Simulation summary

Crystal	System	Functional	Remark	Intrinsic-atomic-orbital (IAO) charge of Al (ground state) [e]
AlAs/GaAs(001) with the AlAs coherently strained to the substrate	Al atom (bonded to 4 As at 2.45 to 2.46 Å; 0.7 Å into the AlAs from the interface) in a stack	HSE06	one small model of the interface	0.32